Simulation summary

GeTaCSn (Pmm2) by PBE => formation energy 0.55 eV per atom
CoNiSn2 (Pnnm) by MACE-MPA-0 (machine-learned potential) => formation energy -0.11 eV per atom
MgCd2Zn3O6 (Cm) by LDA (remark: doubtful: it includes the strain energy of another functional's geometry) => formation energy -1.62 eV per atom
W3NbS7Se (P3m1) by rev-vdW-DF2 => formation energy -0.97 eV per atom
Nb2AsP (Imm2) by PBE => formation energy -0.85 eV per atom
Ru4Ge3Si (R3) by rev-vdW-DF2 (remark: doubtful: it includes the strain energy of another functional's geometry) => formation energy -0.24 eV per atom
Al2InGaO6 (P-6m2) by PBEsol => formation energy -2.07 eV per atom
AlNbAs2Br2 (P2/m) by PET-OMat-S (machine-learned potential) (remark: doubtful: it includes the strain energy of another functional's geometry) => formation energy -0.31 eV per atom
HfRhSi (P-62m) by SevenNet-0 (machine-learned potential) => formation energy -1.07 eV per atom
TiFeO3 (R3m) by vdW-DF-C09 (remark: doubtful: it includes the strain energy of another functional's geometry) => formation energy -1.90 eV per atom [measured: TiFeO3 (trigonal, R-3): formation enthalpy = -1235 kJ/mol (298 K)]
Cd2NbC2 (Imm2) by PBEsol => formation energy 0.87 eV per atom
Pt4S3Se4Te (Cm) by PBE+D3(BJ) => formation energy -0.27 eV per atom
SnReSe4 (P2/m) by rev-vdW-DF2 => formation energy -0.18 eV per atom
Ga2Se2Te (R3m) by LDA => formation energy -0.37 eV per atom
Mo4S3Se4Te (Cm) by LDA (remark: doubtful: it includes the strain energy of another functional's geometry) => formation energy -0.84 eV per atom
wurtzite zinc monosulfide, hexagonal wurtzite as starting point by PET-OMAD-S (machine-learned potential) => formation energy -0.83 eV per atom [measured: ZnS (β, F-43m): formation enthalpy = -203 kJ/mol]
SnPtS4 (P3m1) by PBE+D3(BJ) => formation energy -0.49 eV per atom
Sn3SiC4 (P-43m) by PBEsol => formation energy 0.56 eV per atom
In4BP3Sb2 (Cm) by PET-OMat-S+D3(BJ) (machine-learned potential) => formation energy 0.07 eV per atom
GeCSi2O8 (C2) by revPBE => formation energy -1.83 eV per atom
NiCo2Te4 (Fd-3m) by WC (remark: doubtful: it includes the strain energy of another functional's geometry) => formation energy -0.23 eV per atom
TiAlO3 (R3c) by PBEsol => formation energy -2.92 eV per atom
NbN (P63mc) by WC => formation energy -0.90 eV per atom [measured: NbN (phase not stated): formation enthalpy = -59 kcal/mol (298 K)]
Na2Fe3P2Cl2 (C2/c) by PET-OMat-S (machine-learned potential) => formation energy -0.41 eV per atom
RuGe (P63/mmc), started as NiAs type by MACE-MPA-0 (machine-learned potential) (remark: doubtful: it relaxed to a cell whose proportions differ from the given one's by over 8%) => formation energy -0.21 eV per atom
In4Al2N3As3 (Cm) by LDA => formation energy -0.23 eV per atom
WMoO6 (P4/nmm), P4/nmm ordering, 33% unlike pairs by r2SCAN => formation energy -2.18 eV per atom
ZrTe2O8, free-standing 2D crystal by PBEsol => formation energy -1.41 eV per atom
Na4MgMn3F12 (Cmmm) by PBE+U => formation energy -3.04 eV per atom
Ga4B2N3Sb3 (Cm) by r2SCAN => formation energy 0.06 eV per atom
AuPd2NiSi4 (Pm) by LDA (remark: doubtful: it includes the strain energy of another functional's geometry) => formation energy -0.42 eV per atom
Ba7CaSn8O24 (Pm-3m) by PBEsol (remark: doubtful: it includes the strain energy of another functional's geometry) => formation energy -2.32 eV per atom